Calculations on Mg8AuGa2 [Immm] with DFT-r2SCAN yield a number of electrons in occupied 5d states per Au atom of 9.8, an occupied Au 5d band center relative to the Fermi level of -5.29 eV, a number of electrons in occupied 4s states per Ga atom of 1.7, an occupied Ga 4s band center relative to the Fermi level of -6.53 eV, a number of electrons in occupied 4p states per Ga atom of 3.9 and an occupied Ga 4p band center relative to the Fermi level of -2.57 eV.
Calculations on WTcIr2 [Cmcm] with DFT-r2SCAN yield a number of electrons in occupied 5d states per W atom of 4.9, an occupied W 5d band center relative to the Fermi level of -3.22 eV, a number of electrons in occupied 4d states per Tc atom of 6.1, an occupied Tc 4d band center relative to the Fermi level of -2.90 eV, a number of electrons in occupied 5d states per Ir atom of 7.8 and an occupied Ir 5d band center relative to the Fermi level of -3.70 eV.
Calculations on SrNi<sub>3</sub>Pd<sub>4</sub>O<sub>12</sub> [Im-3] with r2SCAN+U yield a number of electrons in occupied 3d states per Ni atom of 8.1, an occupied Ni 3d band center relative to the Fermi level of -3.72 eV, a number of electrons in occupied 4d states per Pd atom of 7.9, an occupied Pd 4d band center relative to the Fermi level of -4.28 eV, a number of electrons in occupied 2p states per O atom of 5.0 and an occupied O 2p band center relative to the Fermi level of -3.63 eV.
Calculations on W<sub>2</sub>CoPt [I4/mmm] with DFT-r2SCAN yield a number of electrons in occupied 5d states per W atom of 5.0, an occupied W 5d band center relative to the Fermi level of -3.23 eV, a number of electrons in occupied 3d states per Co atom of 7.8, an occupied Co 3d band center relative to the Fermi level of -2.32 eV, a number of electrons in occupied 5d states per Pt atom of 8.8 and an occupied Pt 5d band center relative to the Fermi level of -4.71 eV.